crystal	space group	system	method	remark	result
Ag2MgCl4	Fd-3m	(311) surface plane	r2SCAN+rVV10	perhaps lowered by a distortion	surface energy per unit area 0.4 J m⁻²
MnCu4O2	R-3	(0001) surface plane	r²SCAN	-	surface energy per unit area 0.7 J m⁻²
Zr15Zn2AlSb2	R-3m	-	r2SCAN+rVV10	-	volume per atom 21 Å³ per atom
TlAg13In7Ga7O28	P3	-	HSEsol	-	E_f -1.2 eV atom⁻¹
Li2SnO3	C2/m	-	r²SCAN	-	rigidity modulus 58 GPa; elastic modulus 145 GPa
InBrCl2	Fddd	(111) surface plane	DD-RSH-CAM, as a correction to r2SCAN+rVV10	-	depth of the valence band maximum below the vacuum level from DD-RSH-CAM 9.67 eV; E_vac − E_CBM (DD-RSH-CAM) 4.00 eV
BaNi5Ga3	Pmm2	-	r²SCAN	-	E_f -0.3 eV atom⁻¹
Gd16AgCu15O48	C2/m	-	HSE	the magnetic order is undecided	max. atomic moment 6.87 Bohr magnetons; μ_0M 0.00 T